Simulation summary

We ran PET-OMat-S (machine-learned potential) on cubic Mo3TlN (Pm-3m) and found that its lowest zone-center optical phonon frequency (negative if imaginary) is -40.82 cm^-1.
When Al2SeS (R3m) is calculated with PBE+D3(BJ), the lowest zone-center optical phonon frequency (negative if imaginary) is 73.68 cm^-1, the mean high-frequency relative permittivity is 6.413, the direction-averaged n(0) is 2.532 and the optical birefringence (extraordinary minus ordinary) is -0.319.
We ran MACE-MPA-0 (machine-learned potential) on tetragonal Pb2ZrSiO6 (P4mm) and found that its lowest zone-center optical phonon frequency (negative if imaginary) is -420.4 cm^-1.
When rhombohedral YAlO3 (R32) is calculated with DFT (r2SCAN), the lowest zone-center optical phonon frequency (negative if imaginary) is 124.5 cm^-1.
When orthorhombic BaAl2ZrO6 (Imm2) is calculated with rigid-ion Morse (force field), the lowest zone-center optical phonon frequency (negative if imaginary) is -178.6 cm^-1.
When KO3Br (R3m) is calculated with DFT (PBEsol), the lowest zone-center optical phonon frequency (negative if imaginary) is 99.35 cm^-1, the mean high-frequency relative permittivity is 3.055, the direction-averaged n(0) is 1.748 and the optical birefringence (extraordinary minus ordinary) is -0.145. When it is measured, the refractive index is 1.54 (rhombohedral, single crystal, at 589 nm, along c).
When rhombohedral In5BN6 (R3) is calculated with MACE-MPA-0 (machine-learned potential), the lowest zone-center optical phonon frequency (negative if imaginary) is 83.52 cm^-1.
We ran PBE+D3(BJ) on cubic InN (F-43m) (biaxially strained by -1% in the (001) plane) and found that its lowest zone-center optical phonon frequency (negative if imaginary) is 452.1 cm^-1.
When hexagonal CaGa2P2 (P6_3/mmc) (P = 3 GPa) is calculated with DFT-LDA, the lowest zone-center optical phonon frequency (negative if imaginary) is 54.80 cm^-1.
We ran PET-OMat-S (machine-learned potential) on rhombohedral Ga3Al2Sb5 (R3m) and found that its lowest zone-center optical phonon frequency (negative if imaginary) is 33.13 cm^-1.
When tetragonal SnSi9 (I-4m2) (uniaxially strained by +1% along [001]) is calculated with GFN1-xTB (tight binding), the lowest zone-center optical phonon frequency (negative if imaginary) is 54.97 cm^-1.
When tetragonal YCd4PO4 (P4/mmm) is calculated with SevenNet-l3i5 (machine-learned potential), the lowest zone-center optical phonon frequency (negative if imaginary) is 51.77 cm^-1.
When cubic SrSnO3 is calculated with DFT (PBE), the lowest zone-center optical phonon frequency (negative if imaginary) is 61.09 cm^-1.
When Na2Te3 (Cmce) is calculated with PBE+D3(BJ), the lowest zone-center optical phonon frequency (negative if imaginary) is -35.50 cm^-1.
We ran Stillinger-Weber (force field) on wurtzite HgS (P6_3mc) (uniaxially strained by -1.2% along [11-20]) and found that its lowest zone-center optical phonon frequency (negative if imaginary) is 54.51 cm^-1.
When cubic TiCo (Pm-3m) (-4.5% (001) biaxial strain, out-of-plane dimension fixed) is calculated with PET-OMat-S (machine-learned potential) (remark: not the ground state), the lowest zone-center optical phonon frequency (negative if imaginary) is 259.4 cm^-1.
We ran DFT (PBE) on tetragonal Pb3Hf2TiO9 (P4/mmm) and found that its lowest zone-center optical phonon frequency (negative if imaginary) is -231.6 cm^-1.
We ran DFT (PBEsol) on niccolite (NiAs) and found that its lowest zone-center optical phonon frequency (negative if imaginary) is 116.3 cm^-1.
When strontiofluorite (SrF2) (-2.25% (001) biaxial strain, out-of-plane dimension fixed) is calculated with DFT (PBEsol), the lowest zone-center optical phonon frequency (negative if imaginary) is 242.2 cm^-1, the mean high-frequency relative permittivity is 2.316, the direction-averaged n(0) is 1.522 and the optical birefringence (extraordinary minus ordinary) is 0.008. In the lab, unstrained SrF2 (Fm-3m) shows a refractive index of 1.438 (at 589 nm, 298 K). In the lab, unstrained SrF2 (fluorite, Fm-3m) shows an electronic permittivity of 2.08.
We ran PET-OMat-S+D3(BJ) (machine-learned potential) on a nanosheet of SbAlSe2Te and found that its lowest zone-center optical phonon frequency (negative if imaginary) is 36.30 cm^-1.
We ran PET-OMat-S (machine-learned potential) on Ni2GeSi (Cm) and found that its lowest zone-center optical phonon frequency (negative if imaginary) is 92.70 cm^-1.
We ran DFT (PBEsol) on trigonal Cd2PI (P3m1) (uniaxially strained by +1% along [11-20]) and found that its lowest zone-center optical phonon frequency (negative if imaginary) is 29.66 cm^-1.
When hexagonal MoFeB (P-62m) is calculated with MACE-MPA-0 (machine-learned potential), the lowest zone-center optical phonon frequency (negative if imaginary) is 134.8 cm^-1.
When trigonal Ti2SnCN2 (P3m1) is calculated with MACE-MPA-0 (machine-learned potential), the lowest zone-center optical phonon frequency (negative if imaginary) is 82.92 cm^-1.
When HgZnS2 (R3m) (+3% biaxial strain in the (0001) plane) is calculated with DFT-LDA, the lowest zone-center optical phonon frequency (negative if imaginary) is 39.90 cm^-1.
We ran DFT (r2SCAN) on LuYAl2O6 (Imm2) and found that its lowest zone-center optical phonon frequency (negative if imaginary) is 79.40 cm^-1, its mean high-frequency relative permittivity is 3.915 and its direction-averaged n(0) is 1.979.
We ran DFT (PBEsol) on cubic Ge3As4 (I-43d) and found that its lowest zone-center optical phonon frequency (negative if imaginary) is 39.00 cm^-1.
We ran WC on half-Heusler TaFeSb and found that its lowest zone-center optical phonon frequency (negative if imaginary) is 183.2 cm^-1.
When orthorhombic Na2NiO2 (Immm) (uniaxially strained by +3% along [100]) is calculated with DFT-LDA, the lowest zone-center optical phonon frequency (negative if imaginary) is 154.6 cm^-1.
We ran PW91 on wurtzite CdSe (P63mc) (+1.6% biaxial strain in the (0001) plane) and found that its lowest zone-center optical phonon frequency (negative if imaginary) is 30.30 cm^-1.
When orthorhombic K2CrO4 (Cmcm) (using the Ag2CrO4 cell parameters) is calculated with DFT (PBEsol), the lowest zone-center optical phonon frequency (negative if imaginary) is -176.4 cm^-1.
When trigonal Sc3C2Cl (P-3m1) is calculated with DFT (PBEsol), the lowest zone-center optical phonon frequency (negative if imaginary) is 111.8 cm^-1.